MoP (P-6m2), WC-type, (10-10)[-12-10] shear, other stress components relaxed | r2SCAN (remark: not checked against measurements) | engineering shear strain at peak shear stress 21 %
Si2H6 adsorbed on Si-terminated Mo3Si(110) precovered with 7.4 Br per nm², 1.35 nm² cell | optB88-vdW//rev-vdW-DF2 (remark: a rough estimate, and no saddle; the path's top lies elsewhere) | energy required to push the molecule through the adsorbed layer, relative to the gas 0.65 eV
a single Al adatom on Al(111) with W in a quarter of its top layer | transition-state theory on RPBE with r²SCAN+rVV10's prefactor (remark: not checked against measurements; the added element's arrangement is assumed) | per-path rate constant for hopping in the lowest-barrier direction at 25 °C 370 s⁻¹ | per-path rate constant for hopping in the lowest-barrier direction at 100 °C 38000 s⁻¹ | per-path rate constant for hopping in the lowest-barrier direction at 250 °C 7.5e+06 s⁻¹ | per-path rate constant for hopping in the lowest-barrier direction at 400 °C 1.4e+08 s⁻¹
aqueous Si(OH)3-OSi(OH)2F + OH⁻ reaction (Si–O cleavage, SiO2 cluster model), 3 added explicit waters, c(etchant) = 1 mol/L, along the associative path | ωB97M-V/SMD//B3LYP-D4 (remark: this method missed its lab check) | electronic energy of the entrance-channel complex relative to the separated-reactant asymptote -127.8 kJ mol⁻¹ | electronic energy of TS1 (Si–O bond formation and 2 H transfers) relative to the separated reactants -66.9 kJ mol⁻¹ | electronic energy of the adduct intermediate relative to the separated reactants -110.0 kJ mol⁻¹ | electronic energy of TS2 (Si-O bond cleavage) relative to the separated reactants -82.2 kJ mol⁻¹ | electronic energy of the product complex relative to the isolated reactants -118.0 kJ mol⁻¹
amorphous oxide of Ga and Zn in the atomic ratio 1:2, O atom (bonded to 2 Ga and 1 Zn; 2.75 Å from the defect) at an O vacancy holding one H (charge +1; as H on metal; the missing O was bonded to 1 Ga and 2 Zn; nearest metals Ga at 1.7 Å, Zn at 2.0 Å, Zn at 2.1 Å, Ga at 3.0 Å and Zn at 3.4 Å) | LAK on r²SCAN geometries (remark: such values missed their lab check; a learned potential made the glass) | ¹⁷O C_Q 4.59 MHz
β-phase Si3N4 (0001) surface with areal densities of 6.0 NH2/nm² and 6.0 NH/nm², band of the symmetric N-H stretch of weakly hydrogen-bonded NH2 bonded to Si (one mode per cell) at the reacting site after the step N-H* + Hf(NMe2)4 → N-Hf(NMe2)3* + HNMe2, cell covering 1.5 square nanometres | r²SCAN+rVV10 (remark: the product may have lower forms) | mean bond distance of the stretching bonds 1.011 Å | longitudinal interatomic force constant (Cartesian IFC) of the bond 41.9 eV/Å² | H···N hydrogen-bond length 2.34 Å
amorphous oxide of In and Ga in the atomic ratio 2:1, mean spectrum of 8 random O atoms, defect-free quenched configuration #4, spectral broadening 1 eV, measured ZnO peak used as the energy calibration standard | r²SCAN with half a core hole (remark: not checked against measurements; a learned potential made the glass) | oxygen K-edge photoabsorption cross section at peak 1 of 2 0.96 Mb | O K-edge absorption cross section at the 2nd of 2 peaks 0.99 Mb
non-crystalline In–Ga–Zn oxide with [In]:[Ga]:[Zn] = 4:1:1, O atom (neighbours In at 2.03 Å (which has 5 O), In at 2.12 Å (5 O), In at 2.17 Å (5 O); 2.7 Å from the defect) at an O vacancy (charge 0; the missing O was bonded to 3 In; nearest metals In at 1.7 Å, In at 2.1 Å, In at 2.5 Å, In at 3.1 Å and In at 3.1 Å) | r2SCAN (remark: such values missed their lab check; a learned potential made the glass; it may ionize in a larger cell) | ¹⁷O C_Q 5.11 MHz | EFG tensor asymmetry 0.45
h-BN (P63/mmc), Be on B's site next to O on N's site, at the measured lattice, charge 0, atom: O with 2 B at 1.44 Å and 1 Be at 1.58 Å, part of the defect | r²SCAN ΔSCF (remark: such values missed their lab check) | O 1s core-level binding energy shift relative to substitutional O on the N site in charge state +1 -2.02 eV | initial-state O 1s binding-energy shift with respect to the O_N defect with charge +1 -2.24 eV | final-state screening term in ΔEB(O 1s) relative to O_N(q = +1) 0.22 eV
clean m-ZrO2(-111), surface Zr atom (bonded to 6 O, and to N of the adsorbate; 0.9 Å below the adsorbate-free surface's top heavy atom; one of 2 alike) beside intact adsorbed Ti(NMe2)4, surface coverage 0.75 nm⁻² | PBEsol ΔSCF on r²SCAN+rVV10 geometries (remark: its lab check passed, but had no case like this; less sure for a transition metal in a compound) | Zr 3d5/2 CLS relative to the substrate component -0.31 eV
the reaction PtF6* + Al* → PtF5* + AlF* on Pt(111) | optB88-vdW//rev-vdW-DF2 (remark: this method puts whole depositions too far uphill) | surface reaction energy ΔE, each adsorbate in its own cell -3.11 eV
non-crystalline In–Ga–Zn oxide with [In]:[Ga]:[Zn] = 1:1:2, In atom (bonded to 5 O at 2.10 to 2.17 Å), melt-quench model no. 8, without defects | r²SCAN with semicore states (remark: such values missed their lab check, which had only other elements; a learned potential made the glass) | nuclear quadrupole interaction constant C_Q(¹¹⁵In) 176 MHz
Zr at the Σ27 (115)[1-10] symmetric tilt grain boundary in fcc Cu, most stable site, one solute atom per 1.00 nm² | r2SCAN | smallest Zr-Cu spacing around the Zr solute 2.60 Å | atoms-in-molecules (AIM) charge of the Zr solute atom 1.58 e | Zr solute Voronoi volume 14.1 Å³
PtSSe (Se-Pt-S from the bottom) on ZrS2 bilayer sliding from AbC AcB to AbC BaC stacking, bottom-up stacking notation, uppercase anions, strained into a commensurate 1×1 cell | LDA (remark: not checked against measurements; the LDA lacks long-range dispersion) | work of separation of the AbC AcB stacked bilayer 13.13 meV/Å²
Ge–H oxidation in Ge(GeH3)(SiH3)2–H (SiGe model cluster) by HO2⁻(aq), one-step oxidation, [etchant] = 1 M, 3 extra explicit H2O | ωB97M-V/SMD//B3LYP-D4 (remark: this method missed its lab check; the change with temperature is unreliable; probably too high, as this functional overestimates saddles with a long O-O bond; ωB97M-V's barriers for Ge and SiGe are far above those from measured etch rates) | ΔG‡(80 °C, largest rise from reactants or any earlier minimum) 139.5 kJ mol⁻¹ | log10 of the Eyring rate constant per bond (s⁻¹) at 80 °C and 1 M etchant -7.8
α-Al2O3(0001) (hydroxylated, bridging OH: 15.3 nm⁻²), band of the bend of OH bonded to two Al (the 2nd highest in wavenumber of 7 such; 2 modes per cell) at the reacting site before the step O-H* + (O)2MoF4* → (O)3MoF3* + HF (earlier: MoF6 binds at O-H and loses F as HF, then the grafted group loses F as HF to another O-H), cell covering 1.4 square nanometres | PBEsol (remark: not checked against measurements; rough, from few k-points) | IR band intensity per simulation cell (sum over both field directions parallel to the surface) 370 km/mol